Calculated properties

Calculations on a (100)-oriented surface of Sr4Sb2N in I4/mmm (12.6 Å slab) with r2SCAN+SOC (remark: doubtful: it includes the strain energy of another functional's geometry) yield a surface energy of 0.67 J/m². With optB88-vdW, we obtain for BaPd2Au intermetallic in R-3m a calculated band gap of 0.00 eV. With r2SCAN meta-GGA, we obtain for Na substituting for Nb in fergusonite YNbO4 in C2/c (1 in 4) a substitution energy of 12.50 eV. With r2SCAN meta-GGA, we obtain for a (001)-oriented surface of Au2GeBi2 in P-1 (9.0 Å slab) (remark: doubtful: it includes the strain energy of another functional's geometry) a surface energy of 0.42 J/m².